When Ir-site Pt (Pt$_{Ir}$) in ZnIrY [Cmcm, #63] (1 out of 12) is calculated with hybrid DFT (HSE06) (remark: doubtful: it includes the strain energy of another functional's geometry), the substitutional energy is -1.0 eV. When Pt$_9$Ti$_2$Zr [P$\bar{3}$m1, #164] is calculated with DFT (r2SCAN), the formation energy per atom is -1.0 eV/atom. When a neutral Zr vacancy (V$_{Zr}$) (site 1 of 4) in Zr$_4$Hf$_3$CN$_6$ [P1, #1] (calculated in a cell of 28 atoms) is calculated with DFT (r2SCAN), the average outward breathing displacement of the defect's nearest neighbours is 0.098 angstrom and the maximum change in position of a host atom is 0.134 angstrom. We ran HSE12s on the (110) surface of Ir2Ni5Ga [Fmmm] (10.4 Å film) and found that its DOS within ~0.2 eV of E$_F$ is 0.660 states/eV per atom. We ran DFT (r2SCAN) on the Sn$_3$Yb(111) surface [Pm$\bar{3}$m, #221] (5.3 Å slab) and found that its surface energy is 0.6 J/m2. When CrB-type NbB is calculated with DFT (LDA) (remark: doubtful: it includes the strain energy of another functional's geometry), the formation energy per atom is -0.8 eV/atom. We ran HSE06+D3(BJ) on a freestanding sheet of TaZr$_3$Se$_8$ [R$\bar{3}$m, #166] (1 monolayer) and found that its calculated bandgap is 0.0 eV. When S-site I (I$_{S}$) (site 1 of 2) in 4Hb-TaS$_2$ (1 out of 24) is calculated with v2-sregTM, the DOS within ~0.4 eV of E$_F$ is 0.542 states/eV per atom. We ran DFT-PBEsol on CaCu4Al7Pb [P1] (middle pair) and found that its DOS within ~0.4 eV of E$_F$ is 0.285 states/eV per atom and its E$_{int}$ of the pair (< 0 for attraction) is -0.243 eV. When a neutral Zn vacancy in CoZnSnO4 [Imma] (28-atom cell) is calculated with SCAN+rVV10 (remark: doubtful: the moment doesn't fit the electron count, so bands are partly filled on this k-mesh), the total magnetization of the cell is 13.67 Bohr magnetons and the maximum local spin moment is 2.877 Bohr magnetons. When Cu-site Cd (Cd$_{Cu}$) in Bi$_2$CuKS$_4$ [P2$_1$, #4] (1 out of 4) is calculated with DFT (r2SCAN), the length of lattice vector a is 4.141 angstrom, the b is 14.37 angstrom, the lattice parameter c is 7.165 angstrom, the mean distance between the dopant and its 4 nearest neighbours is 2.546 angstrom and the relative change in volume per atom is 2.579 %. We ran rVV10 on HfTi3Br10I2 [Cm] and found that its formation energy per atom is -1.5 eV/atom. We ran DD-RSH-CAM on Zn$_4$SSe$_2$Te [Amm2, #38] and found that its calculated widest DOS gap near the Fermi level E$_F$ is 1.958 eV and its calculated ε(lowest unoccupied) − ε(highest occupied) is 1.958 eV. We ran hybrid DFT (HSE06) on the (100) surface of In2Al3P5 [C2] (17.8 Å film) and found that its calculated bandgap is 1.8 eV. We ran DFT-PBEsol on Ni$_2$Ca$_2$Ge [C2/c, #15] and found that its formation energy per atom is -0.4 eV/atom. When Ba-site Sr (Sr$_{Ba}$) in TaBaSe$_3$ [P6$_3$/mmc, #194] (1 out of 6) is calculated with DFT (r2SCAN), the substitutional energy is 0.6 eV. We ran DFT-PBEsol on CaIrB [C2/m] (remark: without LO-TO splitting) and found that its maximum zone-center phonon frequency (no LO-TO splitting) is 874 cm^-1. We ran hybrid DFT (HSE06) on the Cd$_2$MgS$_3$(010) surface [Cmc2$_1$, #36] (10.6 Å slab) and found that its surface energy is 0.4 J/m2. When Ag-site Cd (Cd$_{Ag}$) in Al$_2$Ag$_2$S$_3$Se [C2, #5] (1 out of 8) is calculated with DFT-PBEsol, the calculated ε(lowest unoccupied) − ε(highest occupied) is 0.000 eV. We ran r2SCAN+rVV10 on manganese incorporated on the yttrium sublattice in O6ScY3 [R-3, #148] (16.7% Mn substitution) and found that its total magnetization of the cell is 4 Bohr magnetons and its maximum local spin moment is 3.464 Bohr magnetons. When Mn$_2$Y$_3$Ge$_7$ [Cmmm, #65] is calculated with DFT-PBEsol, the DOS within ~0.4 eV of E$_F$ is 0.573 states/eV per atom. We ran r2SCAN+rVV10 on AlCrSe$_3$ [Cmc2$_1$, #36] and found that its CBM effective mass is 0.78 m₀. When a neutral Sc vacancy (V$_{Sc}$) (12-fold site) in IrSc$_6$Sb$_2$ [P31m, #157] (calculated in a cell of 27 atoms) is calculated with rev-vdW-DF2, the DOS within ~0.4 eV of E$_F$ is 0.981 states/eV per atom. When HfTa$_3$O$_8$ [Pmmm, #47] is calculated with DFT (r2SCAN), the DOS within ~0.4 eV of E$_F$ is 0.373 states/eV per atom.